Computed values

P_{Se} (6-fold site) in Y₃MgBa₃Se₈ [R3̄m, no. 166] (substituted fraction x = 1/16) was studied in r2SCAN+SOC (remark: doubtful: it includes the strain energy of another functional's geometry), where its substitution energy equals 0.76 eV.
Within SevenNet-0 (machine-learned potential), Cu2BiO3 [P21/c] is found to have a shear modulus (Hill average) of 21.14 GPa, a Young's modulus (Hill average) of 59.62 GPa, a highest zone-centre vibration of the computed cell of 560.4 cm⁻¹, a Poisson's ratio (Hill average) of 0.410, a longitudinal speed of sound in a polycrystal of 4.250 km/s and a transverse speed of sound in a polycrystal of 1.661 km/s.